Calculated properties

fluorinated monoclinic HfO2(-111), with 18.3 F per nm², ligand transfer F* + TiCl4 → Cl* + TiFCl3, which hands Cl to a top Hf atom (originally bonded to 5 F and 3 O), 1.31 nm² cell
functional: RPBE//r2SCAN+rVV10
remark: not checked against measurements; the ligand ends on another atom; the starting site has a lower form; the surface is metastable, as it has a lower form
ΔE$_{r}$ from isolated reactants to desorbed products: 0.21 eV
energy of the desorbed gaseous product relative to its adsorbed state: -1.35 eV